compound, system, functional, remark, result
a-InGaZnO4 at a low density of 5.53 g/cm³, "O atom (bonded to 2 In and 2 Ga; 3.66 Å from the defect) at an O vacancy (charge +2; the missing O was bonded to 2 In and 1 Zn; nearest metals In at 2.2 Å, In at 2.4 Å, Zn at 2.6 Å, Zn at 3.7 Å and Zn at 3.7 Å)", LAK on r2SCAN geometries, such values missed their lab check; a learned potential made the glass, C_Q(¹⁷O) 1.60 MHz
clean a-HfO2 surface, "MoO2Cl2 adsorbed on a full inhibitor layer of butanethiol (bound by BuSH → C4H9S* + H*; 0.8 per nm²), 1.19 nm² cell", HSE06-D3(BJ)//r2SCAN+rVV10, not checked against measurements; one patch of a glass that a learned potential made, non-dissociative adsorption energy (negative if bound) -2.63 eV
MoO2Br2 adsorbed on Mo(110) precovered with 3.6 C2H5 per nm², 1.12 nm² cell, RPBE//rev-vdW-DF2, "the same calculation in rev-vdW-DF2 missed its lab check on clean surfaces; the layer rearranges into a higher form than its reference, and a lower one may exist", binding energy to the surface (negative if bound) -2.05 eV
OH-terminated amorphous SiO2 (4.1 OH nm⁻²), "tetrakis(dimethylamido)hafnium adsorbed on a full inhibitor layer of dichlorodimethylsilane (bound by SiMe2Cl2 + H* → SiC2H6Cl* + HCl; 2.8 per nm²), 1.45 nm² cell", r2SCAN+rVV10, not checked against measurements; one patch of a glass that a learned potential made; the slab has a lower form, non-dissociative adsorption energy (negative if bound) -0.67 eV